Computed values

HSE06 gives the complex formed by B at the Be position and F at the O position (BBe–FO) in wurtzite beryllia (remark: B_Be–F_O can rearrange into a lower defect) a complex binding energy for B(Be) (q = +1) + F(O) (q = +1) ⇌ (B(Be)-F(O)) (q = +2) (isolated defects minus complex) of -0.98 eV, a complex binding energy for B(Be) (q = 0) + F(O) (q = +1) ⇌ (B(Be)-F(O)) (q = +1) (isolated defects minus complex) of 1.19 eV, a complex binding energy for B(Be) (q = -1) + F(O) (q = +1) ⇌ (B(Be)-F(O)) (q = 0) (isolated defects minus complex) of 1.77 eV, a complex binding energy for B(Be) (q = -1) + F(O) (q = 0) ⇌ (B(Be)-F(O)) (q = -1) (isolated defects minus complex) of 2.32 eV and a complex binding energy for B(Be) (q = -1) + F(O) (q = -1) ⇌ (B(Be)-F(O)) (q = -2) (isolated defects minus complex) of 2.00 eV.
r2SCAN predicts that the Y3Pd4(10-11) surface [R-3] (Y termination above Pd and Pd) has an averaged surface energy E_surf of 1.40 J/m2 and a half the trace of the mean surface stress tensor (tensile positive) of 0.9 N/m.
HSE06 gives the antifluorite magnesium methanide(110) surface (half a layer of Mg2C termination above Mg2C, from the bulk band edges) a conduction band minimum below the vacuum level of 2.67 eV.
r2SCAN predicts that the (110) surface of V4Co5Sb5 [I-4] (ending in Co over VSb, from the bulk band edges) has an ionization potential (IP) of 4.65 eV.
HSE06 gives the complex formed by Be at the Al position and Ca at the Al position (BeAl–CaAl) in AlN (aluminium nitride) (remark: shallow levels aren't counted) a most negative thermodynamically stable charge state of -2 e.
r2SCAN with HSE06 band edges gives Sr at the Ag position (SrAg) in Ag2Ti4O9 [C2/m] (4i site at (0.06, 0, 0.16), in equilibrium with the host's decomposition products) (remark: further charges may be stable) a formation energy (EF = Eg/2) of 0.54 eV.
HSE06 predicts that La at the Hf position (LaHf) in ordered Hf0.5Zr0.5O2 [Pc] (long-range-ordered alloy) (remark: the host may rearrange around La_Hf(+2); shallow levels aren't counted) has a maximum stable charge of 2 e.
r2SCAN gives the Co4Ga(121) surface [I4/m] (Co4Ga termination above Co4Ga) an azimuthally averaged tensile surface stress of 3.6 N/m.
r2SCAN gives a random substitutional alloy of Zn0.5Cu0.5WO4 [P2/c] (remark: The cell didn't keep the structure that is given, since it was strained by 4%, so its values are those of a distorted form) a V/N of 11.0 Å3/atom.
r2SCAN predicts that a neutral vacancy on the Pt sublattice (VPt) in Y2Pt [Pnma] (at the Pt-rich extreme) has a ΔEf without atomic relaxation of 4.09 eV.
r2SCAN+rVV10 gives the C16H15CdClN2O2S(010) surface [P-1] (H termination above H (out of CH), C (out of CH), H, 3 H, H and 3 C) a surface energy σ of 0.09 J/m2.
r2SCAN with HSE06 band edges gives a vacancy on the Cu sublattice (VCu) in Sr9Cu2Zn4O14 [C2/m] a number of singly occupied orbitals in the +1 charge state of 0.00, a number of singly occupied orbitals in the 0 charge state of 1 and a number of singly occupied orbitals in the -1 charge state of 0.00.